According to r2SCAN ΔSCF on r2SCAN+rVV10 geometries, a Co atom (in C5H5Co; bonded to 5 C, and to 3 Co of the surface) of the adsorbed product of the step Co(C5H5)(CO)* → Co(C5H5)* + CO* (earlier: CoCp(CO)2 dissociates at its bond to CO) on adsorbate-free Co (0001) facet (1.19 nm⁻² coverage) (remark: its lab check passed, but had no case like this; the product may have lower forms; about the mean of a spin-split line; less sure for a transition metal in a compound) has a Co 2p3/2 core-level shift with respect to the substrate line of 0.06 eV, an initial-state component of the Co 2p3/2 binding energy shift with respect to the substrate line of -0.12 eV and a Co 2p3/2 final-state shift vs. the substrate line of 0.18 eV.

According to r2SCAN ΔSCF on r2SCAN+rVV10 geometries, a Co atom (in C11H10Co2O5; bonded to 4 C and Co, and to 2 W of the surface) of the adsorbed product of the step CCTBA → CO* + C11H10Co2O5* (CCTBA dissociates at its Co-C bond) on adsorbate-free W (110) facet (0.88 nm⁻² coverage) (remark: not checked against measurements; the product may have lower forms; less sure for a transition metal in a compound) has a core-level Co 2p3/2 binding-energy shift (relative to Co bonded to 5 C and Co in gaseous CCTBA, after adding the adsorbate-free surface's work function) of -3.07 eV, an initial-state part of the Co 2p3/2 shift (relative to Co bonded to 5 C and Co in gaseous CCTBA, after adding the adsorbate-free surface's work function) of -0.57 eV and a final-state (screening) part of the Co 2p3/2 shift (relative to Co bonded to 5 C and Co in gaseous CCTBA, after adding the adsorbate-free surface's work function) of -2.50 eV.